| formula | space group | functional | cell parameter a [Å] | c-axis lattice parameter [Å] |
|---|---|---|---|---|
| TaWMo2N4 | P3m1 | PBEsol | 2.856 | 11.41 |